At the r2SCAN-D4//ωB97X-D3(BJ) level, an intermediate of the gas-phase reaction Ru(cyclo[CHCHCHCHN])(EtCp) + Si(NH2)4 → Ru(cyclo[CHCHCHCHN])(NH2) + Si(NH2)3(cyclo[C(CH2CH3)CHCHCHCH]) (singlet, with both the old and the new bonds; second reactant: a molecular model of an amino group; surface modeled: silicon nitride) (remark: not checked against measurements) shows a relative enthalpy at 298 K (vs. separated reactants) of 186.0 kJ mol⁻¹.